Simulation summary

With DFT-PBE, we obtain for tetragonal Ca3Ni4Si8 [I4/mmm] a density of 3.96 g/cm³, an energy above competing phases of 82 meV/atom, a cohesive energy of 4.54 eV/atom and a states at Fermi level of 0.48 per eV per atom.
Calculations on tetragonal SrNdNiO4 [I4mm] with DFT-PBE yield a volume of 12.8 Å³/atom.
With DFT-PBE, we obtain for CdTeO3 [Pnma] a volume of 14.9 Å³/atom.
Calculations on monoclinic NaB2F7 [Pc] with DFT (r2SCAN) yield a net magnetic moment of 0.00 μB/atom.
Calculations on monoclinic CaFeO(PO4) [P2_1/c] with DFT (r2SCAN) yield a volume of 14.8 Å³/atom.
Calculations on rhombohedral GdBrCl [R3m] with r²SCAN+rVV10 yield a volume of 27.8 Å³/atom.
With r²SCAN+rVV10, we obtain for tetragonal LaFeB [P4/nmm] a volume of 18.3 Å³/atom.
With DFT (r2SCAN), we obtain for monoclinic Rb2LiFe2S4 [C2/m] a net magnetic moment of 0.00 μB/atom.
With r²SCAN+rVV10, we obtain for Cs2NiGeCl6 [Fm-3m] a volume of 25.9 Å³/atom.
With DFT (r2SCAN), we obtain for monoclinic CsLa2CuSe6 [C2/c] a net magnetic moment of 0.00 μB/atom.
Experiment gives GeF2 (P212121) a cohesive energy of 4.19 eV per atom (heats of formation). Experiment gives GeF2 (orthorhombic, P212121) a density of 3.64 g/cm³ (298 K). Calculations on tetragonal GeF2 [I-4] with r²SCAN+rVV10 yield a density of 3.90 g/cm³, an energy above competing phases of 32 meV/atom and a cohesive energy of 4.14 eV/atom.
Calculations on orthorhombic KC8Br [Pmmm] with r²SCAN+rVV10 yield a density of 2.48 g/cm³, a cohesive energy of 6.76 eV/atom and a states at Fermi level of 0.004 per eV per atom.
Calculations on TlBa2LaCu2O7 [Pmm2] with DFT (r2SCAN) yield a largest atomic moment of 0.49 μB, a magnetisation of 0.00 T and a lead of parallel spins over the best other order of -56 meV per magnetic atom.
With hybrid DFT (HSE06), we obtain for triclinic AuCdSi3As5 [P1] a theoretical least direct gap of 0.76 eV.
Calculations on cubic CsMgI3 [Pm-3m] with r²SCAN+rVV10 yield a volume of 39.3 Å³/atom.
Calculations on orthorhombic ZnSnN2 [Pmc2_1] with DFT (r2SCAN) yield a density of 6.54 g/cm³ and an energy above competing phases of -68 meV/atom.
With r²SCAN+U, we obtain for orthorhombic CoMoO(PO4) [Pnnm] a theoretical band gap of 2.82 eV.
With DFT (r2SCAN), we obtain for AgSn [P63/mmc] a net magnetic moment of 0.00 μB/atom.
When BiMn2O5 (Pbam) is measured, the density is 7.133 g/cm³ (pycnometry). Calculations on mullite-type BiMn2O5 with r²SCAN+U yield a density of 7.07 g/cm³ and an energy above competing phases of -49 meV/atom.
With r²SCAN+rVV10, we obtain for orthorhombic CrMoO4F4 [Amm2] a formation energy of -2.23 eV/atom.
With DFT (r2SCAN), we obtain for orthorhombic NaEuAu2 [Amm2] a theoretical band gap of 0.00 eV.
Calculations on LaIrBeH [P4/nmm] with DFT (r2SCAN) yield a shear modulus of 21 GPa and a Young's modulus of 58 GPa.
Calculations on orthorhombic PbBiO2I [Cmcm] with optB86b-vdW yield a formation energy of -1.21 eV/atom.
With r²SCAN+U, we obtain for orthorhombic CoFe3Al2O8 [P222_1] a largest atomic moment of 3.79 μB, a magnetisation of 0.25 T and a lead of parallel spins over the best other order of -105 meV per magnetic atom.
With r²SCAN+rVV10, we obtain for trigonal VRe2O8 [P-3m1] an exfoliation energy of 30.8 meV/Å².
With GW (G0W0@r²SCAN), we obtain for tetragonal Rb2Sr(O2)2 [I-42d] (start: r²SCAN) a theoretical band gap of 5.27 eV.
Calculations on LiLu2CuSe4 [R-3m] with DFT (r2SCAN) yield a formation energy of -1.61 eV/atom.
With r²SCAN+rVV10, we obtain for trigonal Hg2TeAt2 [P3] a theoretical band gap of 0.85 eV.
With r²SCAN+rVV10, we obtain for rhombohedral MnVTe2 [R-3m] a net magnetic moment of 0.00 μB/atom.
With r²SCAN+rVV10, we obtain for rhombohedral Ni4S3Br2 [R-3m] a volume of 16.8 Å³/atom.
With DFT-PBE, we obtain for defect chalcopyrite CdGa2Te4 a formation energy of -0.38 eV/atom.
Calculations on monoclinic Ba2AcTaO6 [C2/m] with G0W0 with the Bethe-Salpeter equation (from r²SCAN) (remark: estimated for the indirect exciton, with the direct one at 5.10 eV) yield a theoretical optical gap by G0W0 and the Bethe-Salpeter equation of 4.84 eV.